amorphous InGaZnO4 (cooled at 270 K/ps), O atom (neighbours Ga at 1.79 Å (which has 4 O), Ga at 1.82 Å (4 O), In at 2.55 Å (4 O); 2.3 Å from the defect) at an O vacancy (charge 0; the missing O was bonded to 2 In and 1 Ga; nearest metals In at 1.0 Å, In at 2.2 Å, Ga at 2.9 Å, Ga at 3.4 Å and Zn at 3.7 Å), 1 eV broadening, energy scale calibrated to ZnO's measured peak by r2SCAN with a full core hole (remark: such values missed their lab check; a learned potential made the glass; the structure isn't a minimum in HSE06) => onset of the O K-edge absorption (where the cross-section reaches 0.25 Mb) 531.80 eV, centroid of the O K-edge absorption (over 528 to 548 eV) 538.48 eV, peak energy of the O K-edge absorption (1st of 3 peaks) 534.5 eV, peak energy of the O K-edge absorption (2nd of 3 peaks) 540.4 eV, peak energy of the O K-edge absorption (3rd of 3 peaks) 543.3 eV